Simulation summary

DFT (PBEsol) predicts that the (100) surface of Rb2NiH4 [I4/mmm] (11.7 Å film) has a specific surface energy of 0.2 J/m2.